Rb2TiCl4Br2 (I4/mmm) was studied in PBEsol, where its static dielectric constant equals 9.1.